r2SCAN gives Sr₂IrSn₈ (P4/mmm) a zz component of the Ir electric-field-gradient tensor in its principal axis system of 2.80 ×10²¹ V/m² and an Ir quadrupolar asymmetry parameter ηQ of 0.00.
HSE06 + SOC gives free holes in tellurium trioxide (C2/m) a Seebeck coefficient S at T = 900 K and doping concentration 1e+18 cm⁻³ of 887 uV/K, a Seebeck coefficient S at T = 900 K and doping concentration 1e+19 cm⁻³ of 689 uV/K, a Seebeck coefficient S at T = 900 K and doping concentration 1e+20 cm⁻³ of 490 uV/K and a Seebeck coefficient S at T = 900 K and doping concentration 1e+21 cm⁻³ of 294 uV/K.
r2SCAN gives MnFeSi₄ (P4/mmm) a minimum principal-axis bare plasma energy ħω_p,min of 1.80 eV, a position of the lowest plasmon resonance of 21.14 eV and a width of the hyperbolic frequency range of 0.00 eV.
r2SCAN gives Sc₂IrPd₃Ge₄ (P4̄m2) a zz component of the Ir electric-field-gradient tensor in its principal axis system of -5.94 ×10²¹ V/m² and an Ir quadrupolar asymmetry parameter ηQ of 0.00.
HSE06 gives the V_As defect in SiAs₄Se₈ (F4̄3m) a (-/3-) transition level above the valence band of 0.63 eV and a (-/3-) transition level below the conduction band of 0.40 eV.
r2SCAN predicts that cuprous aluminum tetrachloride (P4̄2c) has a 1D u_rms(Cu) at 0 K of 0.065 Å, a 1D u_rms(Al) at 0 K of 0.058 Å and a 1D u_rms(Cl) at 0 K of 0.066 Å.
r2SCAN predicts that chromium dinitride (P6̄m2) has an effective mass of the electron polaron of 1.2 m₀.
r2SCAN+rVV10 shifted to the HSE06 gap predicts that K₄Ce₃PmS₈ (R3̄m) (remark: 4f levels left out) has an absorption threshold for vertical transitions at α = 1 μm⁻¹ of 2.96 eV, a calculated absorption onset energy minus bandgap of 0.06 eV, an absorption threshold for vertical transitions at α = 10 μm⁻¹ of 5.41 eV, a coefficient of direct absorption for 589 nm light of 0.00 per μm and an ideal PCE at 0.5 μm absorber thickness (direct transitions only) of 4.5 %.
r2SCAN+rVV10 with HSE06 band edges gives Nb on Te's site in Tl2TeO3 (P21/c) a ZPL (e⁻ capture at q = 0) of 1.57 eV, a lattice reorganization energy λ (e⁻ capture, initial q = 0) of 0.67 eV, a mean phonon energy Eph for capture of an electron by the 0 charge state of 50 meV, a classical electron capture barrier ΔEb (initial charge 0) of 0.31 eV, a peak photon energy emitted if electron capture by the 0 charge state is radiative of 0.91 eV and a spectral width of the emission at T = 300 K (e⁻ capture, initial q = 0) of 0.50 eV.
r2SCAN predicts that Mn3IrSi (P213) has a zz component of the Ir electric-field-gradient tensor in its principal axis system of 7.51 ×10²¹ V/m² and an Ir quadrupolar asymmetry parameter ηQ of 0.50.
r2SCAN gives Mg₁₄CrVO₁₆ (P4/mmm) a minimum spin-wave velocity of 1.2 km/s.
HSE06 + SOC predicts that electron transport in bismuth octaborate (P1̄) (remark: The electrons are so heavy that they may hop rather than move in bands, which the calculation assumes) has a Seebeck coefficient S at T = 300 K and doping concentration 1e+18 cm⁻³ of -684 uV/K, a Seebeck coefficient S at T = 300 K and doping concentration 1e+19 cm⁻³ of -485 uV/K, a Seebeck coefficient S at T = 300 K and doping concentration 1e+20 cm⁻³ of -288 uV/K and a Seebeck coefficient S at T = 300 K and doping concentration 1e+21 cm⁻³ of -104 uV/K.
r2SCAN predicts that the 193Ir Mössbauer effect in Hf₃IrGa₃ (Cmcm) has a quadrupole splitting ΔEQ of Ir of -1.91 mm/s, a zz component of the Ir electric-field-gradient tensor in its principal axis system of -12.3 ×10²¹ V/m² and an Ir quadrupolar asymmetry parameter ηQ of 0.11.
r2SCAN predicts that a neutral Au vacancy in SrAuSi3 (I4mm) (Au-rich) (remark: ends as Si on Au's site beside a vacancy of Si) has an energy of formation of 1.64 eV.
r2SCAN gives the 193Ir Mössbauer effect in Sc₆IrPt₅ (Cmmm) a quadrupole splitting ΔEQ of Ir of 0.14 mm/s.
r2SCAN + SOC predicts that free holes in Sr₅Ta₄O₁₅ (P3̄c1) (remark: The holes are so heavy that they may hop rather than move in bands, which the calculation assumes) has a Seebeck coefficient S at T = 300 K and doping concentration 1e+18 cm⁻³ of 802 uV/K, a Seebeck coefficient S at T = 300 K and doping concentration 1e+19 cm⁻³ of 604 uV/K, a Seebeck coefficient S at T = 300 K and doping concentration 1e+20 cm⁻³ of 405 uV/K and a Seebeck coefficient S at T = 300 K and doping concentration 1e+21 cm⁻³ of 207 uV/K.